Calculated properties

Calculations on Cl on C's site next to vanadium (V, which isn't a vacancy) on Si's site in 4H-SiC (P63mc) (4H polytype, charge +2, spin 1, on the quasi-cubic site of C and the quasi-cubic site of Si, about C3v symmetry, nucleus: C with 4 Si at 1.87 to 1.89 Å, 4.02 Å from the atom with the most spin, mean of 6 alike) with r2SCAN on HSE06 geometries yield a spin-up minus spin-down electron count in the atom's Voronoi cell of 0.008 electrons.
Calculations on La$_{Hf}$-Ta$_{Hf}$ in HfO$_{2}$ (Pca2$_{1}$) (charge -1, spin 1/2, about C1 symmetry, nucleus: Hf with 7 O at 2.03 to 2.27 Å, 3.43 Å from the atom with the most spin) with PBEsol on HSE06 geometries (remark: the electron may be partly the host's own) yield a spin-up minus spin-down electron count in the atom's Voronoi cell of 0.002 electrons.
Calculations on Si$_{Al}$-Zr$_{Al}$ in w-AlN (charge +1, spin 1/2, about C1 symmetry, nucleus: Al with 4 N at 1.86 to 1.95 Å, 3.27 Å from the atom with the most spin) with PBEsol on HSE06 geometries yield a spin-up minus spin-down electron count in the atom's Voronoi cell of 0.014 electrons.